First-principles data

## hydroxylated monoclinic HfO2(-111) with terminal and bridging OH densities of 2.3 and 2.3 nm⁻² respectively, gain peak (mostly the O-H stretch of OH bonded to two Hf) in the infrared difference spectrum (after less before, reacting groups only, field normal to the surface, 20 cm-1 line width) of the step OH* + CF3COOH → O2CCF3* + H2O, cell covering 1.3 square nanometres
r2SCAN+rVV10 results
remark: such values missed their lab check in r2SCAN+rVV10; the product may have lower forms
harmonic wavenumber: 3794 cm-1